First-principles data

ordered SnS0.5Se1.5, two-dimensional (2D) nanosheet | HSE06@PBE | calculated band gap: 1.50 eV
Al5GaP5As (space group P1) | RS-DDH+SOC | calculated band gap: 2.16 eV
Pt2Co5Cu (space group Cmmm) | PBEsol | calculated band gap: 0.00 eV
GdI3O9 (space group P21/c) | HSE06 | calculated band gap: 5.25 eV
Ru2RhAl (space group P4/mmm) | optPBE-vdW | calculated band gap: 0.00 eV
Sr3NiN2O (space group P4/mmm), ε_biax = +1.5% in the (001) plane | HSE06 | calculated band gap: 2.57 eV
BaSrHgPb (space group F-43m) | HSE06 | calculated band gap: 0.25 eV
Fr4Mg2Se3O (space group Cm) | HSE06 | calculated band gap: 2.57 eV
Ti7Mo6 (space group R-3m), +1.5% biaxial strain in the (0001) plane | r2SCAN | calculated band gap: 0.00 eV
Sc4Tl4Te7Se (space group R3m) | PBEsol | calculated band gap: 0.00 eV
Ba5Hf4Te13 (space group I4/mmm) | mTASK | calculated band gap: 0.22 eV
CF4 (space group C2/c), at 8 GPa | RS-DDH | calculated band gap: 16.75 eV
CoPtAgCu (space group Pmm2) | PBEsol+SOC | calculated band gap: 0.00 eV
Cd3Pb3Se2Te4 (space group Cm), in the Cd3Hg3Se2Te4 lattice | r2SCAN | calculated band gap: 1.02 eV
W2SSe2Te (space group P3m1), ε_biax = +1.6% in the (0001) plane | GW (G₀W₀@r²SCAN) | calculated band gap: 0.84 eV
C4H4O2 (space group P21), at 1 GPa | HSE06+D3 | calculated band gap: 4.94 eV